Calculated properties

According to r2SCAN+rVV10 with HSE06 band edges, oxygen on the bismuth site in Sr2MgBiSb (space group Cmc21) has a number of singly occupied orbitals in the +1 charge state of 0.00, a number of singly occupied orbitals in the 0 charge state of 1 and a number of singly occupied orbitals in the -1 charge state of 0.00.
At the r2SCAN+rVV10 with HSE06 band edges level, Te vacancy in Ca3SnTe4 (space group P4/mmm) (site 1d at 0.5 0.5 0.5) shows a ZPL energy for hole capture by the -1 charge state of 0.78 eV, a relaxation energy for hole capture in charge state -1 of 0.37 eV, an average vibrational quantum for hole capture by a center of charge -1 of 11 meV, a Huang–Rhys factor (lower bound) for hole capture in the -1 charge state of 34.6, a classical activation barrier to radiationless hole capture at a centre of charge -1 of 0.11 eV and a peak photon energy emitted if hole capture by the -1 charge state is radiative of 0.41 eV.
According to r2SCAN, the Ce5Tl3 (101) surface (space group I4/mcm) (Ce termination above Tl) has a sphere-integrated magnetic moment of the topmost cerium atoms of 1.32 Bohr magnetons.
At the r2SCAN+rVV10 level, LiInBr4 (space group C2/m) shows a distance to the convex hull of 2 meV atom⁻¹, a cohesive energy of 2.95 eV per atom and a density ρ of 4.49 g/cc.
At the r2SCAN level, the Bi3ScO6 (11-20) surface (space group R-3) (Bi termination above O, from the bulk band edges) shows a conduction band minimum below the vacuum level of 2.05 eV.
According to r2SCAN+rVV10, a configurationally random alloy of AgIn(Te0.75Se0.25)2 (space group I-42d) has a mean atomic volume of 31.9 Å^3/atom.
At the r2SCAN+rVV10 with HSE06 band edges level, Se on Mo's site in WMoSe4 (space group Cmm2) (remark: further charges may be stable) shows a ZPL of the conduction-band-to-defect transition (initial charge state 0) of 0.78 eV, a lattice relaxation energy for electron capture by the 0 charge state of 0.16 eV, an average phonon energy for electron capture in charge state 0 of 11 meV, a classical ΔE_b for nonradiative electron capture at charge 0 of 0.62 eV, a luminescence band maximum for radiative capture of an electron by the defect with charge 0 of 0.63 eV and an emission bandwidth at room temperature for electron capture by a center of charge 0 of 0.21 eV.
According to r2SCAN with HSE06 band edges, zirconium on the yttrium site in YAM (YAM) (4e position (0.02, 0.1, 0.31), grown under conditions most conducive to this defect) (remark: further charges may be stable) has a formation energy E_f of the defect with charge +1 for a Fermi level at the top of the valence band of -4.01 eV and a formation energy E_f of the defect with charge -1 for a Fermi level at the top of the valence band of 6.87 eV.
According to r2SCAN, the Sr2InTaO6 (001) surface (space group C2/m) (half a layer of In termination above O) has an energy of filled surface states above the top of the valence band of 0.26 eV, a surface LUMO depth below the bulk conduction band minimum of 2.40 eV and an isotropic surface stress f (tensile positive) of -1.0 N/m.
According to r2SCAN, an isolated V solute atom in Hf3Al3C5 (space group P63/mmc) (remark: it replaces Hf) has a dissolution energy at saturation of 1.04 eV, a volume change ΔV of -4.5 Å³ per solute atom and an impurity magnetic moment of 1.3 Bohr magnetons.
At the r2SCAN+rVV10 with HSE06 band edges level, fluorine on the sulfur site in Pt2SnS6 (space group C2/m) (4i site at (0.33, 0, 0.9), under the growth conditions most favorable for the defect) shows an energy of defect formation with the Fermi level at the gap centre of 1.09 eV.
At the r2SCAN level, a small electron polaron in RbVO(P2O7) (space group P21/c) shows an energy gain upon self-trapping of 0.77 eV, a depth of the level below the bottom of the conduction band of 1.59 eV, a lattice distortion energy of 0.82 eV and a hopping activation energy E_a of 0.15 eV.
According to HSE06, the (100) surface of FeMo3S4 (space group P-1) (ending in Fe over S, from the bulk band edges) has a conduction band minimum below the vacuum level of 3.99 eV.
According to r2SCAN+rVV10, Sb3SI4Cl3 (space group P3m1) has a vacuum level difference between the two sides of the monolayer of 0.28 eV, a layer thickness d (between outermost atomic centres) of 3.84 Å, a layer strain upon isolation from the bulk of -0.4 %, a bulk interlayer spacing of 6.68 Å and a d_min (interlayer, atom to atom) of 3.92 Å.
At the r2SCAN with HSE06 band edges level, an oxygen-on-fluorine antisite in Sr2TiO3F2 (space group P4/nmm) (2c site at fractional coordinates (0.25, 0.25, 0.56), growth optimized for forming this defect) (remark: further charges may be stable) shows a formation energy E_f of the defect with charge 0 for a Fermi level at the top of the valence band of 0.90 eV and a formation energy E_f of the defect with charge -1 for a Fermi level at the top of the valence band of 1.82 eV.
According to r2SCAN, a neutral La vacancy in LaZn3As3 (space group Pnma) (La-rich) has a ΔE_f of 4.85 eV.
According to r2SCAN, magnesium on the scandium site next to zirconium on the scandium site in C-type scandium oxide has a pair binding energy for Mg_Sc[-] + Zr_Sc[+] -> (Mg_Sc-Zr_Sc)[0] (positive if bound) of 0.32 eV and a pair binding energy for Mg_Sc[-] + Zr_Sc[-] -> (Mg_Sc-Zr_Sc)[2-] (positive if bound) of -0.08 eV.
According to r2SCAN, the Ba2SrRuO6 (100) surface (space group I4/m) (O termination above O and Ba2SrRuO2) has a sphere-integrated magnetic moment of the topmost ruthenium atoms of 0.81 Bohr magnetons.
At the HSE06 level, Ga migration by the vacancy mechanism in InP (space group F-43m) (zinc-blende, on In's site, paired with a vacancy of In, charge -3) shows a migration barrier in all three dimensions of 2.33 eV and a maximum saddle-point energy of jumps in which the solute moves of 2.33 eV.
According to HSE06, the C4H6CdClN3O3S (10-1) surface (space group P-1) (O (out of OH) termination above H (out of HS), S (out of HS), CO2H, H (out of OH) and C, from the bulk band edges) has an ionization potential of 8.53 eV.
At the r2SCAN+rVV10 with HSE06 band edges level, a selenium monovacancy in Ga2Se5 (space group C2/m) (atomic position 4i: 0.41, 0, 0.12) (remark: By its imaginary polar vibration the perfect crystal would distort at 0 K, and these numbers are for the undistorted form) shows a (+/0) thermodynamic transition level above the valence band edge of 0.65 eV, a (+/0) thermodynamic transition level below the conduction band edge of 1.21 eV, a (0/-) thermodynamic transition level above the valence band edge of 0.94 eV, a (0/-) thermodynamic transition level below the conduction band edge of 0.92 eV, a (-/2-) thermodynamic transition level above the valence band edge of 1.40 eV and a (-/2-) thermodynamic transition level below the conduction band edge of 0.46 eV.
According to r2SCAN+rVV10 with HSE06 band edges, magnesium on the scandium site in ScPSe3S (space group P-1) (at the allowed chemical potentials that minimize its formation energy) (remark: further charges may be stable) has an energy of defect formation with the Fermi level at the gap centre of 0.96 eV.
According to r2SCAN, the (110) surface of Pr2TiO5 (space group Pnma) (ending in half a plane of O over Pr, Pr, Ti, 3 O, 3 O, Ti, Pr, Pr, 4 O and Pr, from the bulk band edges) (remark: 4f levels left out) has a conduction band minimum below the vacuum level of 1.96 eV.
At the r2SCAN level, the LaFe2Ge2 (103) surface (space group I4/mmm) (Fe termination above Ge) shows a vacuum work function of 3.80 eV.